{"formula": "ScZr2N2Te", "sg": "P63/mmc", "xc": "r²SCAN", "bulk modulus K [GPa]": 167}
{"formula": "Zr2TeO6", "sg": "P2_1/c", "xc": "r²SCAN", "bulk modulus K [GPa]": 94}
{"formula": "Ti6Ir2C5", "sg": "R-3m", "xc": "r²SCAN", "bulk modulus K [GPa]": 256}
{"formula": "Sc4Hf3ZrFe16", "sg": "R3m", "xc": "r²SCAN", "bulk modulus K [GPa]": 136}
{"formula": "CdBeSiS4", "sg": "I-4", "xc": "r²SCAN+rVV10", "bulk modulus K [GPa]": 57}
{"formula": "LaLu(CN2)3", "sg": "R3c", "xc": "r²SCAN", "bulk modulus K [GPa]": 76}
{"formula": "lanthanum(II) bromide (LaBr2)", "sg": "P-3m1", "xc": "r²SCAN+rVV10", "bulk modulus K [GPa]": 21}
{"formula": "Ag2CdGeSeS3", "sg": "Pc", "xc": "r²SCAN", "bulk modulus K [GPa]": 55}